MgZn3S2Se2 (Fmm2) by PBEsol → average distance from Mg to its 4 nearest neighbors 2.492 Å
Mg2ZnO3 (Cmc21) by PBE → average distance from Mg to its 4 nearest neighbors 1.988 Å
Mg2Cd2SSeTe2 (Pmm2) by PBEsol → average distance from Mg to its 4 nearest neighbors 2.649 Å
ZnMg<sub>2</sub>CdSe<sub>2</sub>Te<sub>2</sub> (Cmm2) by PBE → average distance from Mg to its 4 nearest neighbors 2.704 Å
orthorhombic Mg3CdSSeTe2 (Pmm2, #25) by PBEsol → average distance from Mg to its 4 nearest neighbors 2.656 Å
Zn<sub>2</sub>MgSi<sub>2</sub>GeP<sub>6</sub> (Cm) by r2SCAN → average distance from Mg to its 4 nearest neighbors 2.457 Å, average distance from Zn to its 4 nearest neighbors 2.324 Å
Cd<sub>4</sub>ZnMgTe<sub>6</sub> (Cm) by PBEsol → average distance from Mg to its 4 nearest neighbors 2.778 Å, average distance from Zn to its 4 nearest neighbors 2.647 Å